- reaction Ru(Cp)* → Ru* + (Cp)* on Ru(10-11): rev-vdW-DF2 (remark: the saddle has no imaginary mode on a rigid slab; the barrier may be too low, as DFT didn't follow the whole path; DFT didn't follow the whole path) Ru-C bond length in the transition state (breaking bond) 2.92 Å, Q_ads^TS (Bader, net) -0.44 e, zero-point energy correction to the forward activation energy -0.08 eV